Calculated properties

Pt2BiSn [P-6m2] by PET-OMAD-S (machine-learned potential) => K_0 121 GPa
YNiIr [Imma], 1 + 1 superlattice by PET-OMat-S (machine-learned potential) => K_0 153 GPa
CoPt2Ni [Pmmm] by PET-OMat-S (machine-learned potential) => K_0 189 GPa
In2Al2SbAsP2 [Pmm2], 1 + 1 superlattice by PBEsol => K_0 65 GPa
Hf3Zr3AlSn [R-3], 2 + 2 superlattice by PET-OMat-S (machine-learned potential) => K_0 98 GPa
TiSnO4 [P-421m], 2 + 2 superlattice by LDA => K_0 219 GPa
rubidium chloride [Pm-3m] by LDA => K_0 27 GPa [lab value: bulk modulus = 18.2 GPa (CsCl structure, high-pressure phase, equation-of-state fit extrapolated to zero pressure, high-pressure X-ray diffraction)]
ordered Hg0.5Mg0.25Zn0.25Se0.5Te0.5 [Pmm2], 1 + 1 superlattice by PET-OMAD-S (machine-learned potential) => K_0 46 GPa
Cu6PdRhN2 [P4/mmm], 1 + 1 superlattice by BLYP => K_0 150 GPa
ordered Hf0.25Zr0.25Ti0.5Ge [Pmm2], 1 + 1 superlattice by PET-MAD-S 1.6 (machine-learned potential) => K_0 113 GPa
BaSrZnMoO6 [F-43m], 1 + 1 superlattice by PET-OMAD-S+D3(BJ) (machine-learned potential) => K_0 152 GPa
ZrNbHfCN2 [P4/mmm], 1 + 1 superlattice by PET-OMat-S (machine-learned potential) => K_0 249 GPa
ordered Cd0.5Mg0.25Zn0.25Te [P2221], 2 + 2 superlattice by PET-OMat-S (machine-learned potential) => K_0 36 GPa
TiAlW4 [Cmme], 2 + 2 superlattice by EAM (force field) => K_0 176 GPa
anatase hafnium oxide [I41/amd] by PBEsol => K_0 191 GPa [lab value: HfO2 (PbCl2 type, Pnma): bulk modulus = 340 GPa]
LiAgTa2O6 [R-3], 2 + 2 superlattice by MACE-MPA-0 (machine-learned potential) => K_0 146 GPa